Simulation summary

Q: What does r2SCAN meta-GGA give for Ga2 La1 Y1 Zn2 (P3̄m1)?
A: The electric field gradient V_zz at La is -4.31 ×10²¹ V/m², the asymmetry parameter of the electric field gradient at La is 0.00, the abs(C_Q) for La is 21.5 MHz, the highest nuclear quadrupole resonance frequency of lanthanum is 4.60 MHz, the electric field gradient V_zz at Y is -0.75 ×10²¹ V/m² and the asymmetry parameter of the electric field gradient at Y is 0.00.

Task: estimate the r2SCAN meta-GGA result for CaY2CSb (P4/mmm).
Answer: electric field gradient V_zz at Ca -9.61 ×10²¹ V/m², asymmetry parameter of the electric field gradient at Ca 0.00, abs(C_Q) for Ca 9.48 MHz, highest nuclear quadrupole resonance frequency of calcium 2.03 MHz, electric field gradient V_zz at Y -28.6 ×10²¹ V/m² and asymmetry parameter of the electric field gradient at Y 0.09

Q: What does r2SCAN meta-GGA give for Hf1 Mn1 Si1 (P4/nmm)?
A: The electric field gradient V_zz at Hf is -10.2 ×10²¹ V/m², the asymmetry parameter of the electric field gradient at Hf is 0.00, the abs(C_Q) for Hf is 832 MHz, the highest nuclear quadrupole resonance frequency of hafnium is 178 MHz, the electric field gradient V_zz at Mn is 0.82 ×10²¹ V/m² and the asymmetry parameter of the electric field gradient at Mn is 0.00.

Task: estimate the r2SCAN meta-GGA result for La1 O1 Y2 Zr1 (P4/mmm).
Answer: electric field gradient V_zz at La -17.0 ×10²¹ V/m², asymmetry parameter of the electric field gradient at La 0.00, abs(C_Q) for La 84.6 MHz, highest nuclear quadrupole resonance frequency of lanthanum 18.1 MHz, electric field gradient V_zz at Y -7.35 ×10²¹ V/m² and asymmetry parameter of the electric field gradient at Y 0.25

Task: estimate the r2SCAN meta-GGA result for Al1 Au7 Zn2 (C2/c).
Answer: electric field gradient V_zz at Zn 1.73 ×10²¹ V/m², asymmetry parameter of the electric field gradient at Zn 0.71, abs(C_Q) for Zn 5.11 MHz, highest nuclear quadrupole resonance frequency of zinc 1.42 MHz, electric field gradient V_zz at Al 1.07 ×10²¹ V/m² and asymmetry parameter of the electric field gradient at Al 0.74

Q: What does r2SCAN meta-GGA give for Cs2SnF6 (P-3m1)?
A: The electric field gradient V_zz at F is 10.9 ×10²¹ V/m² and the asymmetry parameter of the electric field gradient at F is 0.07.

Q: What does r2SCAN meta-GGA give for CaCuZnAl (R3m)?
A: The electric field gradient V_zz at Al is 3.17 ×10²¹ V/m², the asymmetry parameter of the electric field gradient at Al is 0.00, the abs(C_Q) for Al is 11.2 MHz and the highest nuclear quadrupole resonance frequency of aluminum is 3.37 MHz.

Task: estimate the r2SCAN meta-GGA result for Sc1 Se2 Y1 (R3̄m).
Answer: electric field gradient V_zz at Y -0.24 ×10²¹ V/m², asymmetry parameter of the electric field gradient at Y 0.00, electric field gradient V_zz at Sc 0.01 ×10²¹ V/m² and electric field gradient V_zz at Se -0.01 ×10²¹ V/m²